{"compound": "PtPd₃Te₄Se₄", "space_group": "Cm, no. 8", "method": "OFR2", "remark": "doubtful: it includes the strain energy of another functional's geometry", "excess enthalpy over a mechanical mixture of C2/m PtPd₃Te₈ and C2/m PtPd₃Se₈ [meV/atom]": 0.988}